Simulation summary

Within r²SCAN+rVV10, NaLi2AcBi2 intermetallic (#164) is found to have an electron effective mass m* of 0.45 m₀.
AgAl2O7B2 (#5) was studied in r²SCAN, where its electron effective mass m* equals 7.10 m₀.
C6H9N5O4 (P-1) was studied in r²SCAN+rVV10, where its electron effective mass m* equals 5.30 m₀.
Within r²SCAN+rVV10, francium rubidium bromide (Fr4RbBr5) (#71) is found to have an electron effective mass m* of 0.35 m₀.
C40H28O2P2 (P-1) was studied in r²SCAN+rVV10, where its electron effective mass m* equals 8.70 m₀.
Sr3Te4O11 (#2) was studied in r²SCAN, where its electron effective mass m* equals 1.90 m₀.
Rb2Pd3Se4 (Fddd) was studied in r²SCAN+rVV10, where its electron effective mass m* equals 0.90 m₀.
bismuth scandium oxide (BiScO3) (#54) was studied in r²SCAN, where its electron effective mass m* equals 0.46 m₀.
LiAg2AsBr6 (R3) was studied in r²SCAN+rVV10, where its electron effective mass m* equals 1.60 m₀.
Within r²SCAN, Rb3Y2PuO6 (C2/m) is found to have an electron effective mass m* of 0.75 m₀.
Within r²SCAN, YP7 (P21/c) is found to have an electron effective mass m* of 0.87 m₀.
rubidium lutetium oxide (RbLuO2) (#194) was studied in r²SCAN, where its electron effective mass m* equals 0.58 m₀.
Within r²SCAN+U, NiCoF4 (Cmmm) is found to have an electron effective mass m* of 17.00 m₀.
sodium cerium titanium oxide (NaCeTi2O6) (#31) was studied in r²SCAN+U, where its electron effective mass m* equals 1.10 m₀.
Within r²SCAN, SnK2Te3O12 (#166) is found to have an electron effective mass m* of 0.33 m₀.
manganese indium zirconium selenide (MnIn2Zr2Se6) (#12) was studied in r²SCAN+rVV10, where its electron effective mass m* equals 0.86 m₀.
Within r²SCAN, ZrK2Ge2O7 (#15) is found to have an electron effective mass m* of 0.52 m₀.
Within r²SCAN+U, Fe2O3H3Cl (#14) is found to have an electron effective mass m* of 0.44 m₀.
calcium tungsten molybdenum oxide (Ca2WMoO6) (#12) was studied in r²SCAN+U, where its electron effective mass m* equals 1.00 m₀.
Na3Ag3CdBr8 (R-3m) was studied in r²SCAN+rVV10, where its electron effective mass m* equals 0.32 m₀.
calcium iridium phosphide (CaIr2P2) (#154) was studied in r²SCAN, where its electron effective mass m* equals 1.00 m₀.
Within r²SCAN, K3Mg2US6 (C2/m) is found to have an electron effective mass m* of 7.60 m₀.
CaMgSc4S8 (R3m) was studied in r²SCAN, where its electron effective mass m* equals 0.89 m₀.
cesium thallium lanthanum chloride (CsTl2LaCl6) (#146) was studied in r²SCAN+rVV10, where its electron effective mass m* equals 31.00 m₀.